DFT results

[GGA-PBEsol] HgIn2Se4 (space group I-4): shear modulus (Hill average) = 15.18 GPa, Young's modulus (Hill average) = 38.79 GPa, elastic constant C11 = 39.77 GPa, elastic constant C12 = 21.83 GPa, elastic constant C13 = 23.97 GPa, elastic constant C33 = 42.65 GPa